First-principles data

According to DFT (r2SCAN), an O atom (bonded to 1 In, 1 Ga and 1 Zn; 2.75 Å from the defect) at interstitial H (charge -1; as H on metal; nearest metals Zn at 1.6 Å, Ga at 1.8 Å, In at 3.1 Å, Ga at 3.2 Å and Ga at 3.2 Å) in a-In–Ga–Zn–O with cation ratio In:Ga:Zn = 1:2:1 (remark: not checked against measurements; a learned potential made the glass; usually not the lowest form at this charge; without the cell's charged background, about 0.2 eV higher per unit of positive charge; with the core hole its sign may differ) has an O 1s binding energy shift in the initial-state approximation, relative to the O mean in the pristine film of -0.50 eV and an O 1s binding energy shift in the initial-state approximation, relative to the same atom without the defect of 0.01 eV.

At the DFT (r2SCAN) level, an O atom (bonded to 1 In and 2 Ga; 3.76 Å from the defect) at an O vacancy (charge +2; the missing O was bonded to 3 In and 1 Ga; nearest metals In at 2.2 Å, Ga at 2.3 Å, In at 2.5 Å, In at 2.6 Å and Ga at 3.8 Å) in In-Ga-O in the amorphous phase (In:Ga at. ratio 1:1) (remark: not checked against measurements; a learned potential made the glass; without the cell's charged background, about 0.2 eV higher per unit of positive charge; with the core hole its sign may differ) shows an O 1s binding energy shift in the initial-state approximation, relative to the O mean in the pristine film of 0.36 eV and an O 1s binding energy shift in the initial-state approximation, relative to the same atom without the defect of 0.70 eV.

At the DFT (r2SCAN) level, an O atom (bonded to 1 In, 2 Ga and 1 Zn; 3.22 Å from the defect) at interstitial H (charge +1; as a hydroxyl; nearest metals In at 2.6 Å, In at 2.6 Å, Zn at 2.8 Å, Ga at 3.0 Å and Ga at 3.0 Å) in amorphous InGaZnO4 of low density (5.53 g/cm³) (remark: not checked against measurements; a learned potential made the glass; without the cell's charged background, about 0.2 eV higher per unit of positive charge; with the core hole its sign may differ) shows an O 1s binding energy shift in the initial-state approximation, relative to the O mean in the pristine film of 0.01 eV and an O 1s binding energy shift in the initial-state approximation, relative to the same atom without the defect of 0.07 eV.

According to DFT (r2SCAN), an O atom (bonded to 3 In and 1 Zn; 3.50 Å from the defect) at interstitial H (charge -1; as H on metal; nearest metals In at 1.8 Å, In at 2.6 Å, In at 2.7 Å, In at 3.0 Å and In at 3.1 Å) in In-Zn-O in the amorphous phase (In:Zn at. ratio 5:1) (remark: not checked against measurements; a learned potential made the glass; usually not the lowest form at this charge; without the cell's charged background, about 0.2 eV higher per unit of positive charge; with the core hole its sign may differ) has an O 1s binding energy shift in the initial-state approximation, relative to the O mean in the pristine film of -0.11 eV and an O 1s binding energy shift in the initial-state approximation, relative to the same atom without the defect of -0.01 eV.